First-principles data

With r2SCAN+rVV10, we obtain for a regular Si-O bond near the interface of orthorhombic Hf0.5Zr0.5O2(100) on amorphous SiO2 (0.1 Å into the amorphous SiO2 from interface 2, total charge 0, reaction: among the atoms of Si-O + H2, a step that breaks Si-O and H-H and forms Zr-O, Si-H and O-H) (remark: one path at one site in one model; a more direct path may be much lower; not checked against measurements) an apparent reaction barrier measured from the isolated neutral site and gaseous H2 of 2.49 eV. With RPBE, we obtain for a regular Al–O bond near the a-Al2O3/SnO(001) interface (0.4 Å into the amorphous Al2O3 from interface 1, total charge 0, reaction: Al-O + H2 → Al-H + H-O) (remark: one path at one site in one model; an end point may not be fully relaxed; may include a change elsewhere in the stack; no saddle lies above both ends; not checked against measurements) an apparent reaction barrier measured from the isolated neutral site and gaseous H2 of 1.82 eV. With RPBE, we obtain for near-interface oxygen vacancy in a-La2O3/a-HfO2 (0.5 Å into the amorphous HfO2 from interface 1, total charge 0, reaction: the O vacancy + H2 → 2 H on its cations) (remark: one path at one site in one model; may include a change elsewhere in the stack; a lower spin state wasn't relaxed; not checked against measurements) an apparent reaction barrier measured from the isolated neutral site and gaseous H2 of 2.09 eV. With r2SCAN, we obtain for a single O vacancy in the near-interface region of an amorphous SiO2/(-201)-oriented β-Ga2O3 structure (5.1 Å into the amorphous SiO2 from interface 1, total charge 0, reaction: Si-Si + H2 → Si-H + H-Si) (remark: one path at one site in one model; not checked against measurements) an apparent reaction barrier measured from the isolated neutral site and gaseous H2 of 2.21 eV and a formation energy of the final state from the neutral site and gas-phase H2 of -0.33 eV.